Simulation summary

ordered Hg₀.₅Zn₀.₅S₀.₅Te₀.₅ in P3m1 was studied in PBE0, where its calculated smallest valence-to-conduction band gap at the same k-point equals 1.229 eV.
Within WC, a two-dimensional crystal of VSnS₂Se₂ (remark: doubtful) is found to have a spin polarisation near the Fermi level of 39.47 % and a highest spin magnetic moment among all atomic sites of 0.715 Bohr magnetons.
WTi₃O₈ in Cmmm was studied in DFT (PBEsol) (remark: doubtful: it includes the strain energy of another functional's geometry), where its ΔE_f equals -2.8 eV/atom.
Within DFT (PBE), RuNiAl2 in Pmn21 is found to have a ΔE_f of -0.3 eV/atom.
ZnI₂O₆ in P2₁ ((001)-plane biaxial strain: -1.5%) was studied in AM05 (remark: doubtful: it relaxed to a cell whose proportions differ from the given one's by over 8%), where its average volume per atom equals 14 A^3/atom.
Within DFT (PBE), CsFeS₂ in Immm (ε_biax = +3% in the (001) plane, all other strains zero) is found to have a ⟨d_NN⟩ of 2.566 Å, a shortest center-to-vertex distance in the Fe coordination polyhedron of 2.224 Å and a largest Fe–ligand distance in the first coordination shell of 2.242 Å.
ordered HgS₀.₂Te₀.₈ in R3m was studied in DFT (PBEsol) (remark: doubtful), where its electronic DOS in a window of about ±0.2 eV centered on the Fermi energy equals 0.053 states/eV per atom.
CdZnSn in P6̄m2 (8 GPa) was studied in DFT-LDA, where its average volume per atom equals 19 A^3/atom.
Within HSE06 hybrid DFT, InBNP in P3m1 ((0001)-plane biaxial strain: -0.8%) is found to have a calculated band gap E_g of 0.7 eV.
Within DFT (PBEsol), YSc₄N₅ in R3̄m ((101̄0)-plane biaxial strain: +1.6%) is found to have a lattice parameter a of 3.209 Å, a unit cell dimension c of 40.01 Å, a density of 4.675 g/cm3, a ⟨d_NN⟩ of 2.261 Å, a shortest center-to-vertex distance in the Y coordination polyhedron of 2.362 Å and a largest Y–ligand distance in the first coordination shell of 2.378 Å.
Pb3S2Se in P-3m1 was studied in r2SCAN meta-GGA (remark: doubtful), where its electron effective mass equals 0.15 m₀.
Within revTPSS, BiAlO₃ in R3m ((0001)-plane biaxial strain: +2.4%) is found to have an average volume per atom of 12 A^3/atom.